Computed values

| Formula | Symmetry | Case | Theory | Remark | Formation energy [eV] |
|---|---|---|---|---|---|
| InZr₄N₃ | P6₃/mmc, no. 194 | neutral Inᵢ, 48-atom supercell, referenced to the pure elements | PET-MAD-S 1.6 (machine-learned potential) | - | 3.14 |
| Al₄Au₃PtLa₂ | P-4m2, no. 115 | neutral Vac_La, 30-atom supercell, referenced to the pure elements | HSE | doubtful: it includes the strain energy of another functional's geometry | 4.34 |
| Au₉Ti | C2/m, no. 12 | neutral Vac_Au (site 2 of 5), 30-atom supercell, Au-rich conditions | GGA-PBEsol | - | 0.72 |
| YCu2Bi2Te2O4 | I4/mmm | neutral Cu-on-Te antisite, 33-atom cell, from the pure elements | rVV10 | - | 2.02 |
| Cr3GaC2 | P63/mmc | neutral Ga-on-Cr antisite (6-fold site), 48-atom cell, from the pure elements | GGA-PBEsol | - | 3.26 |
| Y₄P₃Se | I4/mmm, no. 139 | neutral Pᵢ, 32-atom supercell, referenced to the pure elements | OFR2 | doubtful: it includes the strain energy of another functional's geometry | 3.00 |
| GaAl3Sb4 | Pmm2 | neutral Sb-on-Al antisite (site 2 of 2), 32-atom cell, from the pure elements | r2SCAN+D3(BJ) | - | 2.06 |
| La4As3Se | P2/c | neutral Se vacancy, 32-atom cell, from the pure elements | GGA-PBEsol | - | 4.77 |